First-principles data

* porous carbon-doped oxide (SiCOH) with a methyl-to-silicon ratio of 2:3 (Si$_{27}$C$_{18}$O$_{45}$H$_{54}$ supercell), reaction Si-O + HCl → Si-Cl + H-O of one molecule with one Si-O bond, cleavage of one 1.63 Å bond chosen for a low-lying product, between an attacked Si bonded to 3 O and 1 C and a leaving O bridging 2 Si at an angle of 151°: r²SCAN on r²SCAN+rVV10 geometries (remark: barely checked against measurements; the glass is a bond-switching model; probably about 0.2 eV too low, to judge by coupled cluster on molecules) energy of the activated complex relative to the free gas and the bare glass 1.13 eV, E$_{TS}$ − E(lowest state of the molecule beside the bond) 1.33 eV
* methylated amorphous SiO2 (a model of SiOCH), with 2.8 Si-CH3 and 1.4 OH per nm², reaction O-[C3H9Si]* + MoO2Cl2 → O-MoOCl2(O[C3H9Si])* at a full inhibitor layer of (dimethylamino)trimethylsilane (bound by SiMe3(NMe2) + H* → SiC3H9* + C2H7N; 0.7 per nm²), 1.45 nm² cell: ωB97M-V//r²SCAN+rVV10 (remark: not checked against measurements; one patch of a glass that a learned potential made; the slab may have a lower form) apparent barrier (transition state vs. separated reactants) 1.01 eV, activation barrier relative to the adsorbed state 1.50 eV, ΔE$_{r}$ for forming the adsorbed products from the non-interacting reactants -0.53 eV
* bare W(110) surface, reaction [C5H4N]* + Mo(NtBu)2(NMe2)2 → NMe2* + [C5H4N]Mo(NtBu)2(NMe2)* (Mo(NtBu)2(NMe2)2 = bis(tert-butylimido)bis(dimethylamido)molybdenum) at a full inhibitor layer of pyridine (bound by pyridine → C5H4N* + ½ H2; 4.7 per nm²), less one molecule per cell,, lateral cell area: 1.48 nm²: optB88-vdW//r²SCAN+rVV10 (remark: not checked against measurements) apparent barrier (transition state vs. separated reactants) 2.12 eV, activation barrier relative to the adsorbed state 3.36 eV, ΔE$_{r}$ for forming the adsorbed products from the non-interacting reactants 1.06 eV
* amorphous Al2O3 with 7.2 OH per nm², reaction O-H* + AlMe2(OiPr) → O-AlMe(OiPr)* + CH4 (AlMe2(OiPr) = isopropoxodimethylaluminium) at a full inhibitor layer of acetylacetone (enol) (bound by Hacac + OH* → C5H7O2* + H2O; 3.6 per nm²), less one molecule per cell,, 1.11 nm² cell: rev-vdW-DF2//r²SCAN+rVV10 (remark: not checked against measurements; one patch of a glass that a learned potential made; the slab has a lower form) apparent barrier (transition state vs. separated reactants) -0.16 eV, activation barrier relative to the adsorbed state 0.93 eV, transition-state energy difference between the inhibited and uninhibited surfaces (inhibited − uninhibited, each at its best site) 1.44 eV, ΔE$_{r}$ for forming the adsorbed products from the non-interacting reactants -1.25 eV, ΔE$_{rxn}$ (separated reactants → separated products) -1.32 eV
* bare Mo(110) surface, reaction [C5H7O2]* + Ru(tmm)(CO)3 → [C5H7O2]Ru(tmm)(CO)2* + CO (Ru(tmm)(CO)3 = tricarbonyl(trimethylenemethane)ruthenium) at a full inhibitor layer of acetylacetone (enol) (bound by Hacac → C5H7O2* + ½ H2; 3.3 per nm²), less one molecule per cell,, lateral cell area: 1.54 nm²: r²SCAN+rVV10 (remark: not checked against measurements; from a constrained structure, not a true saddle; the constraint may raise the top) apparent barrier (transition state vs. separated reactants) 0.56 eV, activation barrier relative to the adsorbed state 1.15 eV
* a-Si$_{3}$N$_{4}$ with 4.3 NH$_{2}$/nm² and 4.3 NH/nm², reaction N-[C3H7Cl2Si]* + Ru(EtCp)2 → N-Ru(EtCp)* + [C3H7Cl2Si]EtCp (Ru(EtCp)2 = bis(ethylcyclopentadienyl)ruthenium) at a full inhibitor layer of trichloro(propyl)silane (bound by Si(nPr)Cl3 + H* → SiC3H7Cl2* + HCl; 2.6 per nm²), less one molecule per cell,, lateral cell area: 1.16 nm²: HSE06-D3(BJ)//r²SCAN+rVV10 (remark: not checked against measurements; a spectator ligand has slipped on or left its metal; from a constrained structure, not a true saddle; its edge-sharing tetrahedra may be unusually reactive; one patch of a glass that a learned potential made; the slab has a lower form) apparent barrier (transition state vs. separated reactants) 3.20 eV, activation barrier relative to the adsorbed state 4.00 eV
* clean (001) surface of C54-type TiSi$_{2}$, reaction MoCl5 → MoCl4* + Cl* at a full inhibitor layer of aniline (bound by aniline → C6H6N* + H*; 4.5 per nm²), less one molecule per cell,, lateral cell area: 1.57 nm²: r²SCAN+rVV10 (remark: not checked against measurements; from a constrained structure, not a true saddle; the inhibitors move aside, over an unknown barrier; the slab has a lower form) apparent barrier (transition state vs. separated reactants) -2.39 eV, activation barrier relative to the adsorbed state 0.03 eV, transition-state energy difference between the inhibited and uninhibited surfaces (inhibited − uninhibited, each at its best site) 4.86 eV
* amorphous HfO$_{2}$ with 6.7 OH/nm², reaction [I]* + Hf(NMe2)4 → NMe2* + [I]Hf(NMe2)3 (Hf(NMe2)4 = tetrakis(dimethylamido)hafnium) at a full inhibitor layer of iodoethane (bound by EtI → C2H5* + I*; 1.7 per nm²), less one molecule per cell,, lateral cell area: 1.19 nm²: rev-vdW-DF2//r²SCAN+rVV10 (remark: not checked against measurements; from a constrained structure, not a true saddle; one patch of a glass that a learned potential made; the constraint may raise the top) apparent barrier (transition state vs. separated reactants) -0.09 eV, activation barrier relative to the adsorbed state 1.05 eV